Computed values

r2SCAN with HSE06 band edges predicts that interstitial Si in rutile MgF2 (space group P42/mnm) (remark: a lower state may be missing; a charge may not be stable; an unsure finite-size correction; the host's gap may be too narrow) has a (-2/-3) CTL above the VBM of 9.27 eV and a (-2/-3) CTL below the CBM of 0.20 eV.
optB88-vdW//r2SCAN+rVV10 predicts that the reaction O-H* + Ru(PhEt)(Et-chd) → O-Ru(PhEt)(Et-chd·H)* (Ru(PhEt)(Et-chd) = (1-ethyl-1,4-cyclohexadiene)(ethylbenzene)ruthenium) on amorphous HfO2 with 6.7 OH per nm² (1.19 nm² cell) (remark: r2SCAN+rVV10 missed its lab check on barriers; a lower path may exist; a structure isn't fully relaxed; crowded by its periodic images; one patch of a glass that a learned potential made) has an energy barrier with respect to the adsorbed state of 1.35 eV and a transition-state energy referenced to the reactants at infinite separation of -0.19 eV.
ωB97M(2)//PBE0-D3(BJ) gives gaseous Pd(MeCp)2 (remark: a ground state's spin is unsure) a relative singlet energy (triplet reference) of -13.6 kJ mol⁻¹.
ωB97M-V/C-PCM//B3LYP-D4 predicts that the aqueous cleavage of the Si-H bond of Si(AsH2)(SiH3)(OH)-H (a cluster model of silicon with arsenic) by F⁻ (3 further explicit waters, etchant at 1 mol/L, associative path) (remark: this method missed its lab check) has a Gibbs free energy of association of the separated reactants into the reactant complex at 25 °C of 23.1 kJ mol⁻¹, a free energy of the Si–F bond-forming transition state TS1 relative to the isolated reactants at 25 °C of 32.6 kJ mol⁻¹, a relative Gibbs energy of intermediate 1 (adduct, 25 °C, separated reactants = 0) of 16.4 kJ mol⁻¹, a G(TS2) − G(separated reactants) for the Si–H bond-breaking step at 25 °C of 79.7 kJ mol⁻¹, a G(INT2) − G(separated reactants) at 25 °C (bond broken, new group on the center) of 67.3 kJ mol⁻¹ and a Gibbs free energy of the product complex relative to the separated reactants at 25 °C of -53.7 kJ mol⁻¹.
r2SCAN on r2SCAN+rVV10 geometries predicts that a surface Si atom (bonded to 4 Ni and Si, and to O of the adsorbate; 0.2 Å above the adsorbate-free surface's top heavy atom) beside intact adsorbed N2O on bare, unpassivated NiSi(010) (space group No. 62, Pnma setting, b shortest) (coverage 0.89 per nm²) (remark: the thin slab distorts; the surface is metastable, as it has a lower form; at best metastable, as a reacted form is lower; a bond of the surface opens) has a net Bader charge of the silicon atom in the ground state of 1.00 e and a Bader charge of Si with the core hole (hole charge included) of 0.31 e.
PBEsol predicts that wurtzite GaN with Gd on 41.7% of the cation sites (stress-free, one quasi-random Ga28Gd20N48 cell) (remark: the same calculation in r2SCAN+rVV10 missed its lab check) has an ε$_{xx}$^∞ (x ⊥ c) of 7.01 and an out-of-plane optical dielectric constant (parallel to c) of 7.04.
r²SCAN predicts that an O atom (bonded to 1 In and 3 Zn at 1.93 to 2.21 Å) in amorphous mixed oxide of indium, gallium and zinc in the atomic proportions 1:3:6 (defect-free, quenched sample 3) (remark: such values missed their lab check; a learned potential made the glass) has a nuclear quadrupole coupling constant C_Q of ¹⁷O of 2.31 MHz and an electric field gradient asymmetry parameter of 0.14.
transition-state theory on rev-vdW-DF2//r2SCAN+rVV10 predicts that the reaction Ru(EtCp)(NC4H4) → Ru(EtCp)* + NC4H4* (Ru(EtCp)(NC4H4) = (ethylcyclopentadienyl)(pyrrolyl)ruthenium) at a full inhibitor layer of (dimethylamino)trimethylsilane (bound by SiMe3(NMe2) → SiC5H14N* + ½ H2; 1.9 per nm²) on bare Ru(0001) (1.57 nm² cell, gas at 10 Pa) (remark: not checked against measurements; from a constrained structure, not a true saddle; the inhibitors move aside, over an unknown barrier; the product can fall back, so it assumes a further step that takes 1 s; the top may be a constrained point on the way into the layer; with estimated vibrations) has a common logarithm of the net per-site reaction rate in s⁻¹ at 150 °C, competition from other reactions ignored of -9.2, a common logarithm of the net per-site reaction rate in s⁻¹ at 250 °C, competition from other reactions ignored of -10.0 and a common logarithm of the net per-site reaction rate in s⁻¹ at 350 °C, competition from other reactions ignored of -10.6.
DD-RSH-CAM gives an interstitial B atom ($\mathrm{B_{i}}$) in beta-trisilicon tetranitride (remark: a lower state may be missing; the guest may have taken a host atom's site; this method missed its lab check on levels) a lattice relaxation energy for hole capture by the 0 charge state of 0.93 eV, a mean energy of the phonons coupled to hole capture by a centre of charge 0 of 71 meV, a HR factor S, lower limit (h⁺ capture, charge state 0) of 12.9, a classical barrier ΔE$_{b}$ for non-radiative hole capture in the 0 charge state of 2.82 eV, an emission peak energy for radiative hole capture in charge state 0 of 3.23 eV and an emission FWHM at 300 K for hole capture in charge state 0 of 0.65 eV.
collision-limit rate theory on ωB97M-V//ωB97X-D3(BJ) predicts that the gas-phase ligand exchange Al(CH3)2Cl + BH3 → AlH(CH3)Cl + BH2CH3 (remark: not checked against measurements; no saddle was found, and the real rate may be far lower; the pair may be trapped as a complex) has a common logarithm of an upper bound on the second-order rate coefficient in cm³ molecule⁻¹ s⁻¹ at 100 °C in the infinite-pressure limit of -9.2, a common logarithm of an upper bound on the second-order rate coefficient in cm³ molecule⁻¹ s⁻¹ at 200 °C in the infinite-pressure limit of -9.2, a common logarithm of an upper bound on the second-order rate coefficient in cm³ molecule⁻¹ s⁻¹ at 300 °C in the infinite-pressure limit of -9.1 and a common logarithm of an upper bound on the second-order rate coefficient in cm³ molecule⁻¹ s⁻¹ at 400 °C in the infinite-pressure limit of -9.1.
r2SCAN+rVV10 gives a freestanding (100)-oriented rutile TiO$_{2}$ (P42/mnm) film 6 cation layers thick (2×2 cell, with 3 × (O replaced by NH) on each face per 54 Å² cell) (remark: not checked against measurements; sensitive to the arrangement of H) a mean nearest-neighbor cation–anion distance in cation layer 1 from the face with higher E$_{vac}$ of 1.907 angstrom, a mean nearest-neighbor cation–anion distance in cation layer 2 from the face with higher E$_{vac}$ of 1.951 angstrom, a mean nearest-neighbor cation–anion distance in cation layer 3 from the face with higher E$_{vac}$ of 1.951 angstrom, a mean nearest-neighbor cation–anion distance in cation layer 4 from the face with higher E$_{vac}$ of 1.950 angstrom, a mean nearest-neighbor cation–anion distance in cation layer 5 from the face with higher E$_{vac}$ of 1.951 angstrom and a mean nearest-neighbor cation–anion distance in cation layer 6 from the face with higher E$_{vac}$ of 1.907 angstrom.
HSE06 gives the Zn–Sn complex ($\mathrm{Zn_{Ga}}$–$\mathrm{Sn_{In}}$) in InGaZnO$_{4}$ (indium gallium zinc oxide) (space group No. 10) (Ga and Zn ordered in rows, charge +1, spin 1/2, on the In site with 6 O at a mean 2.19 Å, about Cs symmetry, nucleus: O with 3 Zn at 1.97 to 1.98 Å and 1 Ga at 2.00 Å, 2.61 Å from the atom with the most spin) a PAW-sphere p spin population of the atom of 0.074 electrons.
B2GP-PLYP-D3(BJ)//ωB97X-D3(BJ) gives the gas-phase dissociative ionization e⁻ + MoCp2(OMe)2 → MoCp(OMe)2 + Cp⁺ + 2 e⁻ (remark: not checked against measurements) a minimum energy thermochemically required for the reaction at 0 K of 10.89 eV.
r2SCAN molecular dynamics gives the Si primary knock-on atom (PKA) in Si (elemental silicon) (space group No. 227) (bonded to 4 Si, 144-atom cell at 0 K, kicked along [0.83 -0.98 -1], 5° from pointing at a bonded neighbour, on a line that passes 0.2 Å from the Si atom 2.4 Å ahead) (remark: not checked against measurements; may be too low, as the damage wasn't relaxed) a TDE for any surviving defect of 13.7 eV and an E$_{d}$ (Frenkel defect, not necessarily of the primary knock-on atom) of 13.7 eV.
optB88-vdW//rev-vdW-DF2 gives Zn–Cl bond scission of ZnCl* to Zn* + Cl* over Rh(111) (remark: this method puts whole depositions too far uphill) a Δ$_{r}$E for separately adsorbed species of -0.17 eV.
r²SCAN predicts that Si-on-C antisite at the Si core of a Lomer dislocation in SiC (carborundum) (space group No. 216) (Burgers vector 1/2⟨110⟩, line along ⟨110⟩, glide plane (001), core structure: 5/7 ring, one defect per 12.3 Å of line) (remark: this method missed its lab check in Si; the crystal between the cell's cores is strongly sheared) has a segregation energy to the dislocation for charge state 0, sign chosen so that positive means attraction of 4.36 eV and a segregation energy to the dislocation for charge state +1, sign chosen so that positive means attraction of 4.67 eV.
optB88-vdW//r2SCAN+rVV10 predicts that bis(acetylacetonato)dicarbonylruthenium adsorbed on pristine C54-TiSi$_{2}$(001) (1.57 nm² cell) (remark: not checked against measurements; a lower, reacted state exists; includes a rearrangement of the surface; the adsorbed molecule has a nearly broken bond; the slab has a lower form) has an E$_{ads}$ of the molecule (negative = bound) of -4.37 eV.
transition-state theory on r2SCAN+rVV10 predicts that tetrakis(tert-butoxo)hafnium adsorbed on a full inhibitor layer of acetic acid (bound by AcOH + OH* → C2H3O2* + H2O; 3.4 per nm²), less one molecule per cell, on a-SiO$_{2}$ (4.1 OH/nm²) (1.45 nm² cell) (remark: not checked against measurements; one patch of a glass that a learned potential made; the slab has a lower form; with estimated vibrations) has a molecular desorption activation energy from the local Arrhenius slope at 250 °C of 1.10 eV, a log10 of the desorption prefactor of the molecularly adsorbed species in s⁻¹ at 250 °C of 23.2, a 150 °C rate constant for desorption as the intact molecule, as log10(k/s⁻¹) of 10.1 and a 250 °C rate constant for desorption as the intact molecule, as log10(k/s⁻¹) of 12.6.
r2SCAN+rVV10 gives the reaction P=O + H2O → P(OH)-OH of one molecule with one P=O bond in borophosphosilicate glass with three B and two P to 14 Si (modelled as Si28B6P4O75) (at one 1.45 Å bond picked as typical, with the attacked P bonded to O at 1.45, O at 1.56, O at 1.57 and O at 1.61 Å, and the double bond's O to 1 P, before the molecule comes) (remark: the glass is a bond-switching model) a Bader charge on the attacked P atom of 3.75 e and a QTAIM charge of the double-bond oxygen atom of -1.45 e.
RPBE gives an adsorbed Ru monomer on TiN(111) precovered with one monolayer of F in the positions of the next N atoms (remark: the same calculation in r2SCAN+rVV10 missed its lab check on barriers; an idealized termination) a hopping barrier along the easiest diffusion direction of 1.118 eV.
scalar-relativistic r2SCAN gives an isolated neutral F–Ca atom pair (lowest electronic state found, relative to the separate atoms) (remark: not checked against measurements) a two-body interaction energy at 1.5 Å separation of -2.709 eV and a two-body interaction energy at 1.6 Å separation of -4.394 eV.
HSE06-D3(BJ)//r2SCAN+rVV10 gives the etch step (*Ge)2(*GeCl)SiCl → the surface without it + SiCl2(g) (SiCl2 leaving, with its neighbour's Cl) on (2×1)-reconstructed Si$_{0.5}$Ge$_{0.5}$(100) surface with each dimer atom terminated by one chlorine atom (at the Si that starts bonded to Cl at 2.04, Ge at 2.38, Ge at 2.39 and Ge at 2.46 Å, whose 2.39 Å bond breaks, whose 2.38 Å bond breaks, whose 2.46 Å bond breaks, 1.22 nm² cell) (remark: for the first to leave a perfect terrace; its k-points omit Γ, so the gap may be too wide; one random arrangement of the alloy) a theoretical electronic gap of the thin product slab (surface states included, no gas-phase products present) of 0.97 eV, a highest occupied energy level of the slab relative to vacuum after the reaction step and removal of any gaseous product of -6.54 eV and a lowest unoccupied eigenvalue of the reacted slab, referenced to the vacuum level, with no gas-phase products present of -5.57 eV.
ωB97X-D3(BJ) gives gaseous TiF3⁻ (singlet, anion of: titanium trifluoride) a Hirshfeld charge on Ti of 0.09 e and a Hirshfeld charge q(F) per atom of -0.37 e.
RPBE//rev-vdW-DF2 gives scission of surface-bound Al(CH$_{3}$)$_{2}$Cl into surface-bound Al(CH$_{3}$)Cl and CH$_{3}$ on Ni(111) (remark: this method puts whole depositions too far uphill; a bond is so stretched that an adsorbate may be little more than its pieces; a pose with a barely broken bond is lower) a Δ$_{r}$E for separately adsorbed species of -0.50 eV.